Formula & Space group & Case & Functional & Lattice constant c [Å] & Density [g/cm³] & Mean distance to the nearest neighbour [Å] & Shortest distance from Gd to its first shell of neighbours [Å] & Longest distance from Gd to its first shell of neighbours [Å] & Mean transverse strain [%] \\
\hline
rhombohedral gadolinium scandium telluride GdScTe2 & R-3m & ε_[1-100] = +1.6%, uniaxial & DFT-PBEsol & 20.53 & 7.085 & 2.957 & 3.064 & 3.069 & -0.632 \\